DFT results

[PET-MAD-S 1.6 (machine-learned potential)] IrRhZnSi (F-43m, no. 216): lowest optical phonon at the zone centre (negative if imaginary) = 171.1 cm⁻¹
[PBEsol] CdMoN2 (P63/mmc, no. 194): lowest optical phonon at the zone centre (negative if imaginary) = 37.99 cm⁻¹
[PBEsol] Y2Ir2In (Immm, no. 71), biaxial ε∥ = +3%, (100) plane: lowest optical phonon at the zone centre (negative if imaginary) = 79.07 cm⁻¹
[PET-OMAD-S (machine-learned potential)] RhGe2 (I4/mcm): lowest optical phonon at the zone centre (negative if imaginary) = 72.77 cm⁻¹
[PBEsol] Cs2SrPb2Se2S2 (C2/m, no. 12): lowest optical phonon at the zone centre (negative if imaginary) = 25.89 cm⁻¹, mean electronic relative permittivity = 6.007, long-wavelength refractive index (mean over directions) = 2.451
[GAM] CrB-type ScSi, [010] axis strained by -3%, remaining dimensions unchanged: lowest optical phonon at the zone centre (negative if imaginary) = 234.9 cm⁻¹
[r²SCAN] Ru4NiPd3Si4 (I-42m) (remark: doubtful): lowest optical phonon at the zone centre (negative if imaginary) = 74.53 cm⁻¹
[PBEsol] RhCu2In (P4/mmm, no. 123): lowest optical phonon at the zone centre (negative if imaginary) = 125.9 cm⁻¹, resistivity from phonons at 300 K (in the basal plane) = 7.483 μΩ cm, resistivity from phonons at 300 K (along c) = 14.76 μΩ cm, electron-phonon coupling constant λ = 0.173, electrons' mean free path at 300 K = 19.19 nm
[r²SCAN] Cd2Hg3Te5 (R3m): lowest optical phonon at the zone centre (negative if imaginary) = 16.35 cm⁻¹
[MACE-MPA-0 (machine-learned potential)] CaAl2B2O7 (R32, no. 155): lowest optical phonon at the zone centre (negative if imaginary) = 55.01 cm⁻¹
[HSE06] Nb5Ru (P4/mmm, no. 123), uniaxial strain ∥ [100]: +0.8%: lowest optical phonon at the zone centre (negative if imaginary) = 83.25 cm⁻¹
[PBEsol] TlAuI2 (C2/m, no. 12), [001] axis strained by +1%, remaining dimensions unchanged: lowest optical phonon at the zone centre (negative if imaginary) = 27.98 cm⁻¹, mean electronic relative permittivity = 6.376, long-wavelength refractive index (mean over directions) = 2.525
[PBEsol] HfAuCu4 (F-43m, no. 216), biaxial ε∥ = +2%, (001) plane: lowest optical phonon at the zone centre (negative if imaginary) = 92.14 cm⁻¹
[r²SCAN] WNi3In2 (P4/mmm, no. 123): lowest optical phonon at the zone centre (negative if imaginary) = 81.23 cm⁻¹
[PET-OMat-S (machine-learned potential)] MgGeTe2 (R-3m, no. 166): lowest optical phonon at the zone centre (negative if imaginary) = 45.64 cm⁻¹
[PBEsol] Y2Co2CSi2 (C2/m, no. 12), P = 1.5 GPa: lowest optical phonon at the zone centre (negative if imaginary) = 154.8 cm⁻¹